Simulation summary

Within HSE12, a ullmannite-type BiIrTe(001) slab (16.3 Å thick film) is found to have a conduction band minimum below the vacuum level of 4.29 eV.